Calculated properties

Crystal; Symmetry; Functional; Mixing enthalpy with respect to Pm Ba₄Zn₂N₂AsP and Pm Ba₄Zn₂N₂SbAs [meV atom⁻¹]
monoclinic Ba₈Zn₄N₄SbAs₂P; Cm, no. 8; r2SCAN; -0.080